orthorhombic GeHf₃C₃Sn [Amm2, #38] by PET-OMat-S (machine-learned potential) (remark: without LO-TO splitting) -> highest zone-center phonon frequency 583 cm-1
tetragonal RhNiSb [P4/nmm, #129] by vdW-DF2 -> density of states within about 0.2 eV of the Fermi level 0.227 states/eV per atom
LuSc2Sn3O6 [C2/m] by SevenNet-l3i5 (machine-learned potential) -> bulk modulus 113 GPa
tetragonal ScTiCuGa [P4mm, #99] by MACE-MPA-0 (machine-learned potential) (remark: doubtful: it relaxed to a cell whose proportions differ from the given one's by over 8%) -> shear modulus (Hill average) 37.34 GPa, Young's modulus (Hill average) 98.35 GPa, elastic constant C11 132.8 GPa, elastic constant C12 52.81 GPa, elastic constant C13 83.05 GPa, elastic constant C33 102.4 GPa
4H-germanium [P6₃/mmc, #194], uniaxial strain ∥ [11-20]: -1.6% by r2SCAN+D3(BJ) -> calculated smallest direct gap 0.311 eV
CaLa2SnO6 [R3] by r2SCAN+D3(BJ) -> hole mass (harmonic mean over directions) 1.433 m_e
CaAg4P2 [Cmmm], at 10 GPa by hybrid DFT (HSE06) -> lowest optical phonon at the zone centre (negative if imaginary) 84.05 cm⁻¹
Sn3Si5 [P-43m] by DFT (PBEsol) -> formation energy 0.13 eV/atom
rhombohedral BaTa₂As₂O₁₁ [R-3m, #166], +1.2% equibiaxial strain in (11-20) by DFT (PBEsol) -> lowest optical phonon at the zone centre (negative if imaginary) -68.73 cm⁻¹, mean electronic relative permittivity 3.925, long-wavelength refractive index (mean over directions) 1.981
cubic K₂NaSb [F-43m, #216] by DFT-LDA -> volume 30.5 Å³/atom
Ba2BiNbO6 [C2/m] by DFT (PBEsol) -> lowest optical phonon at the zone centre (negative if imaginary) 62.41 cm⁻¹, mean electronic relative permittivity 6.063, long-wavelength refractive index (mean over directions) 2.462
orthorhombic Sc₄Se₃SCl₄ [Fmm2, #42], +1% equibiaxial strain in (001) by rVV10 -> volume 24.9 Å³/atom
monoclinic ordered Zr₀.₅Ti₀.₅Te₂ [P2/m, #10] by rVV10 -> lowest optical phonon at the zone centre (negative if imaginary) 64.89 cm⁻¹
tetragonal Hf₄CN₂ [I4/mmm, #139] by PET-OMat-S (machine-learned potential) -> shear modulus (Hill average) 121.6 GPa, Young's modulus (Hill average) 305.6 GPa, elastic constant C11 411.1 GPa, elastic constant C12 117.5 GPa, elastic constant C13 114.0 GPa, elastic constant C33 370.3 GPa
trigonal SrCa₂S₃ [P-3m1, #164] by DFT-LDA -> mean electron effective mass 0.39 m_e
orthorhombic Ni₂In₃Sn [Fmm2, #42] by r2SCAN+rVV10 -> volume 18.2 Å³/atom
La2CuSi [Amm2] by hybrid DFT (HSE06) -> density of states within about 0.2 eV of the Fermi level 0.909 states/eV per atom, mean Fermi velocity 2.461 10⁵ m/s
triclinic PbB₂ZrS₅O [P1, #1] by DFT (PBEsol) (remark: doubtful) -> hole mass (harmonic mean over directions) 0.870 m_e
Ta2TiMoP4 [P3m1] by DFT (PBEsol) -> elastic constant C33 407.5 GPa, elastic constant C44 192.5 GPa, Poisson's ratio (Hill average) 0.241, longitudinal speed of sound in a polycrystal 6.465 km/s, transverse speed of sound in a polycrystal 3.776 km/s, elastic Debye temperature 505.8 K
orthorhombic Ca₂Al₂S₅ [Ima2, #46] by DFT (r2SCAN) (remark: doubtful) -> hole mass (harmonic mean over directions) 0.674 m_e
monoclinic Pb₂CdSn₃S₆ [C2/m, #12] by DFT (PBEsol) -> calculated band gap 0.25 eV
rhombohedral MgSc₂ZrO₆ [R3, #146] by hybrid DFT (HSE06) -> calculated band gap 6.13 eV
orthorhombic CaLaIrCu [Amm2, #38] by DFT (r2SCAN) -> volume 23.5 Å³/atom
rhombohedral thallium arsenic selenide [R3m, #160] by HSE03 (remark: without LO-TO splitting) -> highest zone-center phonon frequency 246 cm-1